Calculated properties

compound, symmetry, theory, bulk modulus [GPa]
MgZn4S5, P3m1, r2SCAN, 74
TiTaNiPt, P4mm, r2SCAN, 205
bastnaesite cerium fluorocarbonate, -, r²SCAN+U, 111
Zr(AsO4)F, C2/m, r2SCAN, 122
La4PdCu, P4/mcc, r2SCAN, 43
Ba5P2OS, Cmc2_1, r²SCAN+rVV10, 36
Ag3CrF7, Cm, r²SCAN+U, 60
Sn3Se3S, P2_1/m, r²SCAN+rVV10, 34
La4AsSe3, Pm-3m, r²SCAN+rVV10, 76
Ba3Al2GeSi, Imm2, r2SCAN, 37
Ca5Rh2Sn, I4/mcm, r2SCAN, 41
Ag2VSe4, P-42m, r²SCAN+rVV10, 22
NaAl5Ti2O12, Pbam, r2SCAN, 174
SrCa2MgPd, P4/mmm, r2SCAN, 29
Zr5Te8, C2/m, r²SCAN+rVV10, 52
cubic Rb2KCrF6, -, r²SCAN+U, 43